{"formula": "tungstenite (WS2)", "sg": "P6_3/mmc", "case": "temperature: 300, mass of: S, mass: 67.0", "xc": "Boltzmann equation in r2SCAN+rVV10, with S's mass set to 67", "average lattice thermal conductivity at 300 K (BTE, r2SCAN) with the atomic mass of one element changed [W m⁻¹ K⁻¹]": 58.02, "lattice thermal conductivity along the most conductive direction at 300 K (BTE, r2SCAN, atomic mass of one element changed) [W m⁻¹ K⁻¹]": 85.47, "minimum over directions of the lattice thermal conductivity κl at 300 K from r2SCAN Boltzmann transport with mass substitution on one element [W m⁻¹ K⁻¹]": 3.12, "κL,max/κL,min at 300 K (r²SCAN, BTE, mass of one element modified)": 27.40, "κ_lat (avg., isotopically pure, 300 K, r2SCAN-BTE, mass of one element modified) [W m⁻¹ K⁻¹]": 60.42, "average frequency-normalised phonon broadening at 300 K from Boltzmann transport in r2SCAN with a modified mass for one element [%]": 0.19}
{"formula": "SrB2C8", "sg": "C2/c", "case": "temperature: 300, mass of: Sr, mass: 137.3", "xc": "Boltzmann equation in r2SCAN, with Sr's mass set to 137.3", "average lattice thermal conductivity at 300 K (BTE, r2SCAN) with the atomic mass of one element changed [W m⁻¹ K⁻¹]": 52.26, "lattice thermal conductivity along the most conductive direction at 300 K (BTE, r2SCAN, atomic mass of one element changed) [W m⁻¹ K⁻¹]": 84.54, "minimum over directions of the lattice thermal conductivity κl at 300 K from r2SCAN Boltzmann transport with mass substitution on one element [W m⁻¹ K⁻¹]": 6.27, "κL,max/κL,min at 300 K (r²SCAN, BTE, mass of one element modified)": 13.48, "κ_lat (avg., isotopically pure, 300 K, r2SCAN-BTE, mass of one element modified) [W m⁻¹ K⁻¹]": 57.95, "average frequency-normalised phonon broadening at 300 K from Boltzmann transport in r2SCAN with a modified mass for one element [%]": 0.85}
{"formula": "In11AuRb6Cs2", "sg": "R-3c", "case": "temperature: 300, mass of: Au, mass: 300.0", "xc": "Boltzmann equation in r2SCAN, with Au's mass set to 300", "average lattice thermal conductivity at 300 K (BTE, r2SCAN) with the atomic mass of one element changed [W m⁻¹ K⁻¹]": 0.21, "lattice thermal conductivity along the most conductive direction at 300 K (BTE, r2SCAN, atomic mass of one element changed) [W m⁻¹ K⁻¹]": 0.22, "minimum over directions of the lattice thermal conductivity κl at 300 K from r2SCAN Boltzmann transport with mass substitution on one element [W m⁻¹ K⁻¹]": 0.21, "κL,max/κL,min at 300 K (r²SCAN, BTE, mass of one element modified)": 1.05, "κ_lat (avg., isotopically pure, 300 K, r2SCAN-BTE, mass of one element modified) [W m⁻¹ K⁻¹]": 0.21, "average frequency-normalised phonon broadening at 300 K from Boltzmann transport in r2SCAN with a modified mass for one element [%]": 5.52}
{"formula": "MgZnSi2N4", "sg": "P21", "case": "temperature: 300, grain: 20, mass of: Zn, mass: 24.3", "xc": "Boltzmann equation in r2SCAN, with Zn's mass set to 24.3", "average lattice thermal conductivity at 300 K (BTE, r2SCAN) with the atomic mass of one element changed [W m⁻¹ K⁻¹]": 62.27, "lattice thermal conductivity along the most conductive direction at 300 K (BTE, r2SCAN, atomic mass of one element changed) [W m⁻¹ K⁻¹]": 64.83, "minimum over directions of the lattice thermal conductivity κl at 300 K from r2SCAN Boltzmann transport with mass substitution on one element [W m⁻¹ K⁻¹]": 59.41, "κL,max/κL,min at 300 K (r²SCAN, BTE, mass of one element modified)": 1.09, "κ_lat (avg., isotopically pure, 300 K, r2SCAN-BTE, mass of one element modified) [W m⁻¹ K⁻¹]": 64.31, "average frequency-normalised phonon broadening at 300 K from Boltzmann transport in r2SCAN with a modified mass for one element [%]": 0.46}
{"formula": "Ge2SiO6", "sg": "P42/mnm", "case": "temperature: 300, grain: 20, mass of: Si, mass: 72.6", "xc": "Boltzmann equation in r2SCAN, with Si's mass set to 72.6", "average lattice thermal conductivity at 300 K (BTE, r2SCAN) with the atomic mass of one element changed [W m⁻¹ K⁻¹]": 42.92, "lattice thermal conductivity along the most conductive direction at 300 K (BTE, r2SCAN, atomic mass of one element changed) [W m⁻¹ K⁻¹]": 54.35, "minimum over directions of the lattice thermal conductivity κl at 300 K from r2SCAN Boltzmann transport with mass substitution on one element [W m⁻¹ K⁻¹]": 37.20, "κL,max/κL,min at 300 K (r²SCAN, BTE, mass of one element modified)": 1.46, "κ_lat (avg., isotopically pure, 300 K, r2SCAN-BTE, mass of one element modified) [W m⁻¹ K⁻¹]": 44.99, "average frequency-normalised phonon broadening at 300 K from Boltzmann transport in r2SCAN with a modified mass for one element [%]": 0.84}
{"formula": "half-Heusler IrNbGe", "case": "temperature: 300, grain: 20, mass of: Nb, mass: 50.9", "xc": "Boltzmann equation in r2SCAN+rVV10, with Nb's mass set to 50.9", "average lattice thermal conductivity at 300 K (BTE, r2SCAN) with the atomic mass of one element changed [W m⁻¹ K⁻¹]": 39.32, "lattice thermal conductivity along the most conductive direction at 300 K (BTE, r2SCAN, atomic mass of one element changed) [W m⁻¹ K⁻¹]": 39.32, "minimum over directions of the lattice thermal conductivity κl at 300 K from r2SCAN Boltzmann transport with mass substitution on one element [W m⁻¹ K⁻¹]": 39.32, "κL,max/κL,min at 300 K (r²SCAN, BTE, mass of one element modified)": 1.00, "κ_lat (avg., isotopically pure, 300 K, r2SCAN-BTE, mass of one element modified) [W m⁻¹ K⁻¹]": 40.33, "average frequency-normalised phonon broadening at 300 K from Boltzmann transport in r2SCAN with a modified mass for one element [%]": 0.35}
{"formula": "TiPt2O6", "sg": "C2/m", "case": "temperature: 300, mass of: Ti, mass: 16.0", "xc": "Boltzmann equation in r2SCAN, with Ti's mass set to 16", "average lattice thermal conductivity at 300 K (BTE, r2SCAN) with the atomic mass of one element changed [W m⁻¹ K⁻¹]": 26.83, "lattice thermal conductivity along the most conductive direction at 300 K (BTE, r2SCAN, atomic mass of one element changed) [W m⁻¹ K⁻¹]": 55.83, "minimum over directions of the lattice thermal conductivity κl at 300 K from r2SCAN Boltzmann transport with mass substitution on one element [W m⁻¹ K⁻¹]": 8.35, "κL,max/κL,min at 300 K (r²SCAN, BTE, mass of one element modified)": 6.69, "κ_lat (avg., isotopically pure, 300 K, r2SCAN-BTE, mass of one element modified) [W m⁻¹ K⁻¹]": 27.01, "average frequency-normalised phonon broadening at 300 K from Boltzmann transport in r2SCAN with a modified mass for one element [%]": 3.35}
{"formula": "cubic BAs", "sg": "F-43m", "case": "temperature: 300, mass of: B, mass: 27.0", "xc": "Boltzmann equation in r2SCAN+rVV10, with B's mass set to 27", "average lattice thermal conductivity at 300 K (BTE, r2SCAN) with the atomic mass of one element changed [W m⁻¹ K⁻¹]": 214.54, "lattice thermal conductivity along the most conductive direction at 300 K (BTE, r2SCAN, atomic mass of one element changed) [W m⁻¹ K⁻¹]": 214.54, "minimum over directions of the lattice thermal conductivity κl at 300 K from r2SCAN Boltzmann transport with mass substitution on one element [W m⁻¹ K⁻¹]": 214.54, "κL,max/κL,min at 300 K (r²SCAN, BTE, mass of one element modified)": 1.00, "κ_lat (avg., isotopically pure, 300 K, r2SCAN-BTE, mass of one element modified) [W m⁻¹ K⁻¹]": 238.33, "average frequency-normalised phonon broadening at 300 K from Boltzmann transport in r2SCAN with a modified mass for one element [%]": 0.18}